First-principles data

Calculations on TiVC (I41md) with r2SCAN-L yield an enthalpy of formation of -0.6 eV/atom.
Calculations on HfCaN2 (R-3m) with SOGGA yield an enthalpy of formation of -0.9 eV/atom.